Computed values

Task: estimate the HSE06 ΔSCF on r²SCAN geometries result for Si on Hf's site next to a vacancy of O in monoclinic HfO2 (P21/c) (charge 0, on the O site with 3 Hf at 2.04 to 2.14 Å, atom: Hf with 6 O at 2.01 to 2.16 Å, 2.2 Å from the defect) (remark: such values missed their lab check, which had only other elements; the frozen core may make Hf's shifts 10 to 20% too large).
Answer: Hf 4f BE shift vs. pristine crystal 0.26 eV

Q: What does HSE06 ΔSCF on r²SCAN geometries give for a vacancy of Hf in HfSiO4 (I41/amd) (charge -4, atom: Hf with 8 O at 1.96 to 2.43 Å, 3.5 Å from the defect) (remark: such values missed their lab check, which had only other elements; the frozen core may make Hf's shifts 10 to 20% too large)?
A: The Hf 4f BE shift vs. pristine crystal is -1.52 eV.

Q: What does PBEsol ΔSCF on r²SCAN geometries give for a complex of a substitutional nitrogen impurity at the oxygen site and a substitutional fluorine impurity at the oxygen site in ordered Hf0.5Zr0.5O2 (Pc, no. 7) (polar orthorhombic phase, Hf and Zr in alternate (001) planes, charge 0, on the O site with 2 Zr at 2.04 to 2.16 Å and 1 Hf at 2.13 Å and the O site with 2 Hf at 2.12 to 2.24 Å and 2 Zr at 2.15 to 2.26 Å, atom: Hf with 5 O at 2.07 to 2.18 Å, 1 N at 2.17 Å and 1 F at 2.26 Å, 2.2 Å from the defect) (remark: such values missed their lab check, which had only other elements; the frozen core may make Hf's shifts 10 to 20% too large)?
A: The Hf 4f BE shift vs. pristine crystal is -0.15 eV.

Task: estimate the PBEsol ΔSCF on HSE06 geometries result for a Hf atom (bonded to 6 O at 1.98 to 2.22 Å; 2.3 Å from the defect's centre; 3.7 Å into the amorphous HfO2 from the interface) at an O vacancy (charge +2; 4.1 Å into the amorphous HfO2 from the interface) in a stack of non-crystalline HfO2 layer over a non-crystalline Al2O3 underlayer (remark: atoms' shifts narrowly missed their lab check; one small model of the interface; the frozen core made Hf's shifts 21% too large in test molecules).
Answer: Hf 4f CLS vs. the same atom with the defect absent 0.51 eV, Hf 4f chemical shift due to initial-state effects, relative to the same atom in the defect-free system 0.51 eV and final-state component of the Hf 4f CLS vs. the same atom in the defect-free cell 0.00 eV

Task: estimate the PBEsol ΔSCF on r²SCAN geometries result for a Hf atom (bonded to 5 O at 1.97 to 2.29 Å and 1 F at 2.10 Å; bonded to the added F; 3.0 Å into the monoclinic HfO2(010) from the electrode's outer plane) at interstitial F (2.6 Å into the monoclinic HfO2(010) from the electrode's outer plane) in a stack of MIM structure with a monoclinic HfO2(010) dielectric, TiN(001) electrodes and 3.7 × 10¹⁴ cm⁻² of excess O (remark: atoms' shifts narrowly missed their lab check; one small model of the interface; includes a wider rearrangement of the stack; the frozen core made Hf's shifts 21% too large in test molecules).
Answer: Hf 4f CLS vs. the same atom with the defect absent -0.20 eV, Hf 4f chemical shift due to initial-state effects, relative to the same atom in the defect-free system -0.32 eV and final-state component of the Hf 4f CLS vs. the same atom in the defect-free cell 0.12 eV

Q: What does HSE06 ΔSCF give for a Hf atom (bonded to 6 O at 2.11 to 2.34 Å; 2.0 Å from the defect's centre; 4.0 Å into the orthorhombic Hf0.5Zr0.5O2 from the interface) at an O vacancy (charge 0; 3.0 Å into the orthorhombic Hf0.5Zr0.5O2 from the interface) in a stack of orthorhombic Hf0.5Zr0.5O2(100) film on an amorphous SiO2 substrate (remark: atoms' shifts narrowly missed their lab check; one small model of the interface; the alloy is an ordered stand-in; the frozen core made Hf's shifts 21% too large in test molecules)?
A: The Hf 4f CLS vs. the same atom with the defect absent is -0.57 eV.

Q: What does r²SCAN ΔSCF on HSE06 geometries give for a Hf atom (bonded to 7 O at 2.10 to 2.23 Å; 6.0 Å into the amorphous HfO2 from the interface) in a stack of non-crystalline HfO2 layer over a non-crystalline In2O3 underlayer (remark: atoms' shifts narrowly missed their lab check; one small model of the interface; the frozen core made Hf's shifts 21% too large in test molecules)?
A: The hafnium 4f binding energy minus its average over the interior of the amorphous HfO2 layer is -0.07 eV.